First-principles data

formula  case  method  remark  Ga height change z(77.22 fs) − z(0) [Å]  Ga height change z(94.13 fs) − z(0) [Å]  Ga height change z(109.13 fs) − z(0) [Å]  Ga height change z(130.13 fs) − z(0) [Å]
clean amorphous InGaZnO₄ surface  recoil ejection of Ga from the surface, single recoil event of 14.85 eV, Ga knocked outward at 0° to the surface normal, starting 1.28 Å below the highest atom, 4 Ga-O bonds to the substrate, 1.16 nm² supercell at 0 K  r²SCAN molecular dynamics  a learned potential made the glass  3.56  4.08  4.50  5.02